Computed values

Formula	Space group	Case	Theory	Distance from the Nb atom to its nearest neighbour, Se (charge +1) [Å]	Displacement of the Nb atom from the lattice site (charge +1) [Å]	Distance from the Nb atom to its nearest neighbour, Se (charge 0) [Å]	Displacement of the Nb atom from the lattice site (charge 0) [Å]
MgSe2Zn	#115	Nb_Zn, alloy with an ordered atomic arrangement	r2SCAN+rVV10	2.57	0.01	2.64	0.08